First-principles data

Calculations on atomic hydrogen adsorbed on the Al-terminated (100) surface of RuAl with 3.7 preadsorbed iodine atoms per nm² (1.07 nm² cell) with rev-vdW-DF2 yield a shortest H–Ru bond length between adsorbate and surface of 1.67 angstrom.